DFT results

[r²SCAN+rVV10] bare Ru(0001), surface Ru atom (bonded to 9 Ru, and to N of the adsorbate; 0.1 Å above the adsorbate-free surface's top heavy atom; one of 4 alike) beside intact adsorbed Mo(NtBu)2(NMe2)2, coverage 0.63 per nm² (remark: partly dissociated, with a bond stretched by over 18%): d_min(Ru–Ru) = 2.57 Å, maximum Ru–Ru bond length = 2.80 Å, distance from surface Ru to the bonded N atom of the adsorbate = 2.21 Å